Simulation summary

Task: estimate the r²SCANh result for tetragonal TiHfPb$_2$O$_6$ [P4mm, #99].
Answer: mean atomic volume 13.5 A^3/atom